Simulation summary

An O atom (bonded to 2 Ga and 1 Zn; 2.71 Å from the defect) at interstitial H (charge -1; as H on metal; nearest metals Ga at 1.5 Å, Ga at 1.8 Å, Ga at 3.0 Å, Ga at 3.1 Å and Ga at 3.2 Å) in amorphous Ga-Zn mixed oxide with a molar Ga-to-Zn ratio of 5:1 was studied in DFT (r2SCAN) (remark: such values missed their lab check; a learned potential made the glass; usually not the lowest form at this charge), where its quadrupole coupling C_Q of ¹⁷O equals 4.96 MHz and its field-gradient asymmetry η equals 0.34.

Within r²SCAN molecular dynamics, a knocked-on aluminum atom in Al2O3 (corundum structure, PKA coordinated by 6 O, 190-atom supercell at 0 K, recoil direction [1 -0.1 -0.9 0.02], 42° from the direction to a bonded neighbor, impact parameter 0.5 Å with the Al atom 2.8 Å ahead, single trajectory, PKA energy 88.7 eV) is found to have a kinetic energy of the struck atom (at 35.67 fs) of 0.38 eV, a kinetic energy of the struck atom (at 53.36 fs) of 0.56 eV, a kinetic energy of the struck atom (at 80.46 fs) of 0.19 eV, a kinetic energy of the struck atom (at 120.91 fs) of 0.52 eV, a kinetic energy of the struck atom (at 181.57 fs) of 0.72 eV and a kinetic energy of the struck atom (at 272.38 fs) of 0.07 eV.

The band of the Ge-C stretch of CH3 bonded to Ge (one mode per cell) at the reacting site after the step SiH3CH3(g) → SiH3* + CH3* (at neighbouring atoms of two dimers in one row (bare Ge and bare Ge)) on Si (001) (2×1 phase, H-capped elsewhere) (2.4 nm² supercell) was studied in DFT-PBEsol (remark: not checked against measurements; the product may have lower forms), where its infrared intensity (per cell, field normal to the surface) equals 2.2 km/mol.

Within r²SCAN with a full core hole, an O atom (neighbours Ga at 1.91 Å (which has 5 O), In at 2.16 Å (5 O), In at 2.17 Å (5 O), In at 2.22 Å (6 O)) in non-crystalline InGaZnO4 (defect-free, melt-quenched sample 4, broadened by 1 eV, energy scale aligned to the experimental peak of ZnO) (remark: not checked against measurements; a learned potential made the glass) is found to have a peak cross-section of the O K-edge absorption (1st of 3 peaks) of 1.16 Mb, a peak cross-section of the O K-edge absorption (2nd of 3 peaks) of 0.79 Mb and a peak cross-section of the O K-edge absorption (3rd of 3 peaks) of 0.50 Mb.

Within r²SCAN+rVV10, RuO4 adsorbed on a full inhibitor layer of 2,2,6,6-tetramethyl-3,5-heptanedione (enol) (bound by Hthd + OH* → C11H19O2* + H2O; 1.4 per nm²), less one molecule per cell, on a-SiO2 slab with 4.1 surface OH per nm² (1.45 nm² surface unit cell) (remark: one patch of a glass that a learned potential made; the slab has a lower form) is found to have a shortest distance from the molecule's O to the surface's H of 1.96 Å, a height of the precursor's Ru above the undisturbed layer's top heavy atom of -3.7 Å and a net Bader charge of the adsorbed molecule of -0.03 e.

A metal with a share of the trapped electrons at interstitial H (charge -1; with two electrons trapped on metals) in amorphous In-Ga mixed oxide with a molar In-to-Ga ratio of 3:1 was studied in r²SCAN ΔSCF (remark: not checked against measurements; a learned potential made the glass; some sites may ionize in a larger cell; some sites include a lasting rearrangement of the glass; most sites are probably less stable than at charge +1), where its scatter (1σ) of the core-level Ga 2p binding-energy shift (over 4 sites where that is Ga) equals 0.22 eV.

the gas-phase reaction Ag(hfac)(thf) → Ag(hfac) + THF (hfac: hexafluoroacetylacetonato, thf: tetrahydrofuran) was studied in ωB97M(2)//PBE0-D3(BJ) (remark: not checked against measurements), where its bond dissociation enthalpy at 298 K equals 82.7 kJ/mol.

the dissociation of adsorbed CH2CHNH2 into adsorbed CH2CHNH and H on the Al/Ni-terminated NiAl(110) surface was studied in harmonic transition-state theory on RPBE//rev-vdW-DF2, where its log10 of the forward rate constant in s⁻¹ (200 °C) equals 4.7, its log10 of the forward rate constant in s⁻¹ (300 °C) equals 6.2, its log10 of the forward rate constant in s⁻¹ (400 °C) equals 7.2, its log10 of the backward rate constant in s⁻¹ (300 °C, per site at unit coverages) equals 5.9 and its log10 of the reaction probability per collision from the gas (300 °C) equals -12.6.

Within HISS + one-dimensional multiphonon theory with HSE06 coupling, B in an interstitial position in 4H-SiC (total magnetization (μB): 0 for q = +3, 1 for q = +2, metastable minimum for q = +3) (remark: other routes probably dominate; the repulsion is overstated; such values missed their lab check badly, and real capture can be far faster) is found to have a direct multiphonon capture cross-section at 300 K (hole capture at charge +2) of 2.3e-23 cm².

Within LAK on r²SCAN geometries, an O atom (bonded to 2 In, 1 Ga and 1 Zn at 1.85 to 2.17 Å) in amorphous In-Ga-Zn oxide (In:Ga:Zn = 2:2:1) (defect-free, quenched sample 4) (remark: such values missed their lab check; a learned potential made the glass) is found to have a quadrupole coupling C_Q of ¹⁷O of 1.72 MHz.

H in an interstitial position paired with O-site C in orthorhombic HfO2 (Pca2_1, No. 29) (global-minimum configuration found for each charge state) was studied in DFT (r2SCAN) (remark: not checked against measurements), where its lowest principal value of the elastic dipole (positive if it expands the crystal) (charge -1, Fermi level at the valence band top) equals 6.8 eV, its middle principal value of the elastic dipole (positive if it expands the crystal) (charge -1, Fermi level at the valence band top) equals 10.2 eV and its highest principal value of the elastic dipole (positive if it expands the crystal) (charge -1, Fermi level at the valence band top) equals 13.5 eV.

Within HSE06-D3(BJ)//r²SCAN+rVV10, the reaction Zr(py)* + 4 F* → ZrF4(py)(g) (py = pyridine) at the added Zr atom (originally bonded to 6 F) on β-ZrF4(100) with one added ZrF4 unit (1.54 nm² cell) (remark: not checked against measurements) is found to have a desorption energy of the etch product of 2.35 eV.

the reaction CH2CHCCH* → CH2CHCC* + H* on Mo(321) was studied in RPBE//rev-vdW-DF2 (remark: not checked against measurements), where its reaction energy (each species adsorbed separately) equals -0.15 eV.

Within hybrid DFT (HSE06), the +2 charge state of a peroxide created by self-trapping of holes in a-Ga-Zn-O (Ga-to-Zn ratio of 1 to 5) (location: within a few Å of O (VBM site), original bonds: Zn 1.93 Å, Zn 2.01 Å, Zn 2.04 Å, Zn 2.08 Å) (remark: a learned potential made the glass; not checked against measurements, and a related check on crystals missed; one site in one model) is found to have a transition level below conduction band (+2/0) of 1.96 eV and a transition level above valence band (+2/0) of 0.57 eV.

an isolated pair of neutral Sb and Pb atoms (lowest electronic state found, head-on collision, by centre-of-mass energy) was studied in scalar-relativistic Hartree-Fock (remark: not checked against measurements), where its distance of closest approach (at 300 eV) equals 1.050 Å, its distance of closest approach (at 1000 eV) equals 0.784 Å and its distance of closest approach (at 3000 eV) equals 0.575 Å.

An O atom (bonded to 2 In and 1 Ga; 3.77 Å from the defect) at an O vacancy (charge +2; the missing O was bonded to 1 In and 2 Ga; nearest metals Ga at 1.7 Å, Ga at 1.9 Å, In at 2.2 Å, In at 3.2 Å and Ga at 3.5 Å) in amorphous In-Ga mixed oxide with a molar In-to-Ga ratio of 1:2 was studied in LAK on r²SCAN geometries (remark: such values missed their lab check; a learned potential made the glass; the sign means little, as η is near 1), where its quadrupole coupling C_Q of ¹⁷O equals -3.88 MHz.